First-principles data

r2SCAN+rVV10 run on Bi2Br3I3 (Cm) finished: electron effective mass = 0.47 m_e
PBEsol+D3(BJ) run on Na4Mg2SeS3 (Fmm2) finished: electron effective mass = 0.28 m_e
r2SCAN run on Rb2KAsCl3F3 (Fmm2) (remark: doubtful) finished: electron effective mass = 1.39 m_e
r2SCAN run on CsGeBr2Cl (Cm) finished: electron effective mass = 0.25 m_e
r2SCAN run on CdSnSiGeO7 (P1) finished: electron effective mass = 0.32 m_e
PBEsol run on MgVAsO6 (Cm) finished: electron effective mass = 2.89 m_e
PBEsol run on TlGaSeS (Fmmm) finished: electron effective mass = 0.32 m_e
LDA run on WMo2S3Se3 (Cm), sheet, 1 layer finished: electron effective mass = 0.55 m_e